Computed values

| formula | space group | system | method | calculated direct band gap [eV] |
|---|---|---|---|---|
| LuAsO4 | I41/amd | at 6 GPa | optB88-vdW | 3.802 |
| pseudocubic Si3P4 | P-43m | - | hybrid DFT (HSE06) | 1.123 |
| YInSc2N4 | R3m | - | mTASK | 2.566 |
| SnGe5N8 | F-43m | (001) biaxial strain, ε = +1.6% | HISS | 3.713 |
| AlNaS2 | P-4m2 | - | DFT (r2SCAN) | 3.262 |
| MgZnSe2 | P3m1 | -2% uniaxial strain along [0001] | hybrid DFT (HSE06) | 2.724 |
| In5Ga2P5As2 | R3m | - | DD-RSH-CAM | 0.890 |
| HgO2 | Pa-3 | at p = 15 GPa | N12-SX | 1.351 |